DFT results

InCu2La2 (P4/mbm) was studied in r2SCAN meta-GGA, where its shear modulus equals 22 GPa and its elastic modulus (E) equals 58 GPa. PtW (Pmma) was studied in r2SCAN meta-GGA, where its calculated density equals 20.63 g/cm3, its decomposition energy (negative if stable) equals 18 meV/atom, its crystal binding energy relative to isolated atoms equals 7.07 eV/atom and its DOS at EF equals 0.60 per eV per atom. Within r2SCAN+rVV10, Zn3SiP2Se2 (P-4m2) is found to have a net magnetic moment μ of 0.00 μ_B/atom. The (0001) surface of CsSbP2S6 (P3) was studied in r2SCAN+rVV10 (remark: may be polar), where its γ_surf equals 0.44 J/m^2. Within r2SCANh, NbNaO2 (P63/mmc) is found to have a theoretical direct band gap of 2.41 eV, a theoretical band gap with SOC of 2.28 eV, a calculated density of 5.69 g/cm3 and a decomposition energy (negative if stable) of -96 meV/atom. Within r2SCAN meta-GGA, CaYTe2 (P4/mmm) is found to have an E_form of -1.71 eV/atom. Within r2SCAN+rVV10, BiPb4Nb3Te2 (P4/mmm) is found to have an E_form of -0.16 eV/atom. Within r2SCAN+rVV10, Th3P4-type La3Te4 is found to have a theoretical energy band gap of 0.00 eV. SrCaV4O8 (C2) was studied in r2SCAN+U, where its highest magnetic moment on any atom equals 1.48 μB, its μ0M equals 0.00 T and its energy of the lowest non-ferromagnetic order relative to the ferromagnetic state equals -54 meV per magnetic atom. calcium gallate (CaGa2O4) (Cmcm) was studied in r2SCAN meta-GGA, where its E_form equals -2.40 eV/atom. Sn5Sb6 (R-3m) was studied in r2SCAN meta-GGA, where its calculated density equals 6.85 g/cm3, its decomposition energy (negative if stable) equals 69 meV/atom, its crystal binding energy relative to isolated atoms equals 2.82 eV/atom and its DOS at EF equals 0.43 per eV per atom. Cr3BN (Cmcm) was studied in r2SCAN meta-GGA, where its highest magnetic moment on any atom equals 1.54 μB, its μ0M equals 0.00 T and its modulus of the electron spin polarization P(EF) equals 0.00 %. MgAgCs3Se2I2 (I-4m2) was studied in r2SCAN meta-GGA, where its calculated density equals 4.69 g/cm3, its decomposition energy (negative if stable) equals 11 meV/atom and its crystal binding energy relative to isolated atoms equals 2.99 eV/atom. ScBr2Cl(100) surface (C2/m) was studied in r2SCAN+rVV10, where its valence band maximum below the vacuum level equals 7.56 eV. Zn8N8H16ClF7 (P1) was studied in r2SCAN meta-GGA, where its ε∞ equals 2.33, its lowest optical phonon frequency at Γ equals 42 cm^-1, its highest phonon frequency at Γ with the non-analytical term correction equals 3538 cm^-1 and its mean polar phonon frequency equals 169 cm^-1. TeSe2 (P-1) was studied in HSE06 hybrid DFT, where its theoretical direct band gap equals 0.67 eV. Within HSE06 hybrid DFT, Zn3H2I4 (Fdd2) is found to have a net magnetic moment μ of 0.00 μ_B/atom. LaBa4O5 (I4) was studied in r2SCAN meta-GGA, where its calculated density equals 6.29 g/cm3, its decomposition energy (negative if stable) equals 28 meV/atom, its crystal binding energy relative to isolated atoms equals 5.46 eV/atom and its DOS at EF equals 0.21 per eV per atom. Within r2SCAN, from the optical spectrum, In3Ir3Ge4 (Im-3m) is found to have a Drude plasma energy ħω_p of 3.28 eV. Hf5AuBi2 (Cmcm) was studied in r2SCAN, with independent particles, where its film extinction coefficient at 193 nm equals 2.49, its film refractive index at 193 nm equals 1.85 and its thickness giving an optical density (OD) of 3 at a wavelength of 193 nm equals 43 nm. Within r2SCAN meta-GGA, HfYOF5 (Pmc21) is found to have a shear modulus of 57 GPa and an elastic modulus (E) of 145 GPa. Within r2SCAN meta-GGA, W2TaB (I41/amd) is found to have a shear modulus of 188 GPa and an elastic modulus (E) of 470 GPa. Within r2SCAN meta-GGA, Pr2Sc3S6 (C2/m) is found to have a minimum plasma energy over polarizations of 3.66 eV, a second-highest principal plasma energy divided by the highest of 0.84, a solar absorptance of a flat surface of 55 %, a daylight transmittance at a film thickness of 200 nm of 11 %, a plasmonic figure of merit −ε′/ε″ at 555 nm of 0.00 and a reflectance at 555 nm of 6 %. Ni3Hf3Sb4 (I-43d) was studied in r2SCAN meta-GGA, where its average volume per atom equals 18.5 A^3/atom. Within r2SCAN+rVV10, the (14-52) surface of Pb4Bi3 (P63/m) is found to have a γ_surf of 0.47 J/m^2. Fe2CoRh (P4/mmm) was studied in r2SCAN meta-GGA, where its E_form equals -0.22 eV/atom. CaZnOSe (R3m) was studied in rev-vdW-DF2, where its E_form equals -1.89 eV/atom. Ni3ZnO4 (Pm-3m) (temperature: 300) was studied in Boltzmann equation in r2SCAN+U (remark: without scattering by spins), where its orientation-averaged phonon thermal conductivity at room temperature from r²SCAN+U Boltzmann transport calculations equals 28.82 W/m-K, its r2SCAN+U phonon thermal conductivity at room temperature in the direction of poorest heat conduction equals 28.8 W/m-K and its lattice thermal conductivity anisotropy κ_max/κ_min at room temperature (r2SCAN+U, BTE) equals 1.00. PtSe (R-3m) was studied in rev-vdW-DF2, where its net magnetic moment μ equals 0.00 μ_B/atom. TiCeN2 (Pnma) was studied in r2SCAN meta-GGA (remark: the magnetic order is undecided), where its highest magnetic moment on any atom equals 0.13 μB, its μ0M equals 0.04 T, its modulus of the electron spin polarization P(EF) equals 21 % and its energy of the lowest non-ferromagnetic order relative to the ferromagnetic state equals 0.8 meV per magnetic atom. MgZn4InAlO8 (P21/c) was studied in r2SCAN meta-GGA, where its E_form equals -2.13 eV/atom. Within r2SCAN+U with independent particles and r2SCAN+U's gap, trititanium pentoxide (Ti3O5) (Cc) is found to have a polarization-dependent absorption edge shift of 0.09 eV, an independent-particle electronic dielectric constant of 7.34, a linear absorption coefficient at a wavelength of 589 nm of 8.51 per μm and a maximum theoretical power conversion efficiency (PCE) of a solar absorber layer 30 nm thick of 12.7 %.